DFT results

r2SCAN+rVV10 run on (CH3)3SiCl adsorbed on the clean RuAl(110) surface, coverage 1.00 per nm², reacted: split into SiC2H6 (on Ru), CH3 (on Ru) and Cl (on Al and Ru), 1 Si-C and 1 Si-Cl bonds opened (remark: this method missed its lab check; other products may be lower) finished: reactive adsorption energy from the gas (negative if exothermic) = -2.15 eV